First-principles data

* B2 TiRe: r2SCAN mass density 13.00 g/cm3, formation energy with respect to competing phases 49 meV atom⁻¹, energy of cohesion 6.54 eV/atom, total density of states (TDOS) at E_F 0.71 per eV per atom
* Ga5Ge2Bi [P2_1/c]: r2SCAN mass density 6.16 g/cm3, formation energy with respect to competing phases 53 meV atom⁻¹, energy of cohesion 2.98 eV/atom, total density of states (TDOS) at E_F 0.15 per eV per atom
* Ag2BiGeO5 [P21/c]: r²SCAN+rVV10 mass density 7.03 g/cm3, formation energy with respect to competing phases 126 meV atom⁻¹, energy of cohesion 3.99 eV/atom
* Fe3Zn3As4 [Im-3m]: r²SCAN+rVV10 mass density 7.22 g/cm3, formation energy with respect to competing phases 289 meV atom⁻¹, energy of cohesion 3.07 eV/atom, total density of states (TDOS) at E_F 0.45 per eV per atom
* Ca5Ni9 [R3m]: r2SCAN mass density 5.38 g/cm3, formation energy with respect to competing phases 34 meV atom⁻¹, energy of cohesion 3.82 eV/atom, total density of states (TDOS) at E_F 0.72 per eV per atom
* KCo4O8 [I4/m]: r2SCAN mass density 5.31 g/cm3, formation energy with respect to competing phases -43 meV atom⁻¹, energy of cohesion 4.63 eV/atom, total density of states (TDOS) at E_F 0.17 per eV per atom
* WGaSi [P6_222]: r2SCAN mass density 10.93 g/cm3, formation energy with respect to competing phases 79 meV atom⁻¹, energy of cohesion 5.27 eV/atom, total density of states (TDOS) at E_F 0.33 per eV per atom
* MgGaCl3 [R-3c]: r2SCAN mass density 2.83 g/cm3, formation energy with respect to competing phases 112 meV atom⁻¹, energy of cohesion 3.24 eV/atom